Calculated properties

Formula  Space group  System  Functional  Remark  Result
bulk InAs (F-43m) in which 3.12% of the arsenic sites are occupied by selenium (impurity density 5.6×10²⁰ cm⁻³)  -  periodic array of neutral dopants, at the undoped r2SCAN+rVV10 lattice, no spin-orbit coupling  HSE06 on r2SCAN geometries  not checked against measurements  number of conduction electrons per impurity atom 1; computed energy gap of the pure host crystal 0.381 eV
benzene adsorbed on Co(0001), with a full layer of H in fcc hollows  -  coverage 1.19 per nm², intact  r2SCAN+rVV10  -  net atoms-in-molecules (Bader) charge on the adsorbate 0.02 e; work function shift upon adsorption -0.17 eV; absolute net spin population of the adsorbate from Hirshfeld analysis 0.00 μ_B
tetragonal TiAl3  I4/mmm, #139  (103) surface, outer planes as cut: Al/Al/Al/Ti at depths of 0.0/0.6/1.1/1.7 Å, axes: 3.8 × 3.8 × 8.6 Å  RPBE//rev-vdW-DF2  not checked against measurements  specific surface energy (at mid-range chemical potentials) 1.46 J/m^2
TeBr⁻ formation by electron attachment to gas-phase TeOBr with loss of a neutral oxygen atom  -  -  CCSD(T)//ωB97X-D3(BJ)  not checked against measurements  thermochemical onset at 0 K 1.20 eV
sinoite (Si2N2O)  -  F-on-O substitution adjacent to a F-on-O substitution (F_O–F_O), charge 0, atom: F with 2 Si at 1.76 to 1.81 Å, part of the defect  r2SCAN ΔSCF  such values missed their lab check, which had only other elements  F 1s BE shift referenced to the fluorine-on-oxygen defect with charge +1 -0.76 eV; initial-state term of ΔEB(F 1s) (reference: F on the O site, defect charge +1) -0.73 eV; final-state screening term in ΔEB(F 1s) relative to F_O(q = +1) -0.03 eV
AlMe2Cl adsorbed on bare Rh(111)  -  coverage 1.01 per nm², intact  r2SCAN+rVV10  this method missed its lab check; partly dissociated, with a bond stretched by over 18%; counts from the monomer, though the vapour can be largely dimers; at best metastable, as a reacted form is lower in r2SCAN+rVV10  E_slab+ads − E_slab − E_ads,free -2.48 eV
adsorbate-free CoSi2(111) cut to expose an intact Si-Co-Si sandwich layer  -  surface Co atom (bonded to 7 Si, and to O of the adsorbate; 0.6 Å below the adsorbate-free surface's top heavy atom) beside reacted H2O2 (split into OH (on Si) and OH (on Co and Si)), coverage 0.91 per nm²  r2SCAN ΔSCF on r2SCAN+rVV10 geometries  its lab check passed, but had no case like this; other products may be lower  Co 2p3/2 core-level shift with respect to the substrate line -0.30 eV; initial-state term of ΔEB(Co 2p3/2) relative to the substrate line -0.14 eV; screening component of the substrate-referenced cobalt 2p3/2 binding-energy shift -0.16 eV
surface reaction CO2_ads → CO_ads + O_ads on Ru(0001) with 9.8 × 10¹⁴ cm⁻² of preadsorbed O  -  1.02 nm² cell  RPBE//rev-vdW-DF2  not checked against measurements  energy change of the surface reaction, each species adsorbed on its own 0.15 eV
a-InGaZnO4 (cooling rate 3 K/ps)  -  O atom (bonded to 4 In; 3.49 Å from the defect) at interstitial H (charge -1; as a hydroxyl; nearest metals Zn at 2.3 Å, Zn at 2.6 Å, Zn at 2.6 Å, In at 2.7 Å and Zn at 2.9 Å)  r²SCAN  such values missed their lab check; a learned potential made the glass; metals trap two of the electrons, and in HSE06 such forms are almost never as stable as charge +1; includes a lasting rearrangement of the glass  ¹⁷O quadrupolar coupling constant C_Q 2.77 MHz; asymmetry parameter η of the electric field gradient tensor 0.70
gas-phase dissociative ionization e⁻ + NEt → C2H5 + N⁺ + 2 e⁻  -  parent molecule: ethylnitrene  B2GP-PLYP-D3(BJ)//ωB97X-D3(BJ)  not checked against measurements  thermochemical onset at 0 K 17.54 eV
BN  F-43m  Si on B's site next to interstitial H, charge 0  r²SCAN  such values missed their lab check  initial-state contribution to the N 1s XPS binding-energy shift from the pristine crystal, averaged over 3 atoms 1.7 Å from the defect centre -0.21 eV; initial-state contribution to the N 1s XPS binding-energy shift from the pristine crystal, averaged over 3 atoms 2.3 Å from the defect centre -0.08 eV; ΔEB(N 1s) w.r.t. perfect bulk (initial-state approx., 1 atom, 2.5 Å from defect center) 0.11 eV
Al0.75Sc0.25N:Gd (16.7 cat%), layered hexagonal structure with the layers fixed flat  -  stress-free, one quasi-random Al28Sc12Gd8N48 cell  r²SCAN  not checked against measurements  total energy relative to the wurtzite structure 150.8 meV per formula unit
alpha-Al2O3  -  Cr-on-Al substitution (Cr_Al), charge 0, spin 3/2, about C3 symmetry, nucleus: Cr with 6 O at 1.94 to 1.99 Å, part of the defect and with the most spin  r2SCAN on HSE06 geometries  -  integrated spin magnetization in the atom's Voronoi volume 2.781 electrons
SiClI2 adsorbed on Si-terminated NbSi2(10-12)  -  -  rev-vdW-DF2  -  net QTAIM charge on the adsorbate -0.44 e; work-function difference between the surface with and without the adsorbate, one adsorbate per 1.53 nm² 0.10 eV; upper end of the adsorbate's harmonic vibrational spectrum 475 cm⁻¹
bare Cu(111)  -  reaction Hf(NMe2)4 → C8H23HfN4* + H* (by C-H scission; Hf(NMe2)4 = tetrakis(dimethylamido)hafnium) at a full inhibitor layer of benzotriazole (bound by benzotriazole → C6H4N3* + ½ H2; 4.7 per nm²), less one molecule per cell,, 1.48 nm² cell, gas at 10 Pa  transition-state theory on rev-vdW-DF2//r2SCAN+rVV10  not checked against measurements; assumes that the H is carried off; the inhibitors move aside, over an unknown barrier; with estimated vibrations  log10 of net reaction events per site per second at 150 °C, disregarding competing reactions -18.7; log10 of net reaction events per site per second at 250 °C, disregarding competing reactions -16.1; log10 of net reaction events per site per second at 350 °C, disregarding competing reactions -14.4
amorphous In-Ga-Zn oxide (In:Ga:Zn = 5:1:3)  -  O atom (bonded to 2 In, 1 Ga and 1 Zn; 3.60 Å from the defect) at interstitial H (charge -1; as a hydroxyl; nearest metals Ga at 2.4 Å, Ga at 2.6 Å, Zn at 2.6 Å, In at 2.7 Å and In at 2.8 Å)  LAK on r2SCAN geometries  such values missed their lab check; a learned potential made the glass; it may ionize in a larger cell; metals trap two of the electrons, and in HSE06 such forms are almost never as stable as charge +1; includes a lasting rearrangement of the glass  ¹⁷O quadrupolar coupling constant C_Q 2.14 MHz